Simulation summary

* NaPtSb [F-43m]: r²SCAN mean absorption cross section per unit volume of a small sphere in water at wavelengths from 700 to 1350 nm 3.1 μm² per μm³, mean absorption cross section per unit volume of a small sphere in water at wavelengths from 400 to 700 nm 46.0 μm² per μm³
* NaRaNiGe [Cmcm]: r²SCAN mean absorption cross section per unit volume of a small sphere in water at wavelengths from 700 to 1350 nm 10.0 μm² per μm³, mean absorption cross section per unit volume of a small sphere in water at wavelengths from 400 to 700 nm 43.0 μm² per μm³
* SrPd2Si2 [P4/nmm]: r²SCAN mean absorption cross section per unit volume of a small sphere in water at wavelengths from 700 to 1350 nm 4.1 μm² per μm³, mean absorption cross section per unit volume of a small sphere in water at wavelengths from 400 to 700 nm 38.6 μm² per μm³
* Pd2SnTe3Se3 [R3]: r2SCAN+rVV10 mean absorption cross section per unit volume of a small sphere in water at wavelengths from 700 to 1350 nm 3.0 μm² per μm³, mean absorption cross section per unit volume of a small sphere in water at wavelengths from 400 to 700 nm 16.1 μm² per μm³